Simulation summary

| formula | symmetry | functional | formation enthalpy [eV atom⁻¹] |
|---|---|---|---|
| monoclinic BiScAl₂O₆ | No. 14 | DFT-PBEsol | -2.53 |
| orthorhombic ordered Ge₀.₂₅Si₀.₇₅ | No. 42 | DFT-PBEsol | 0.11 |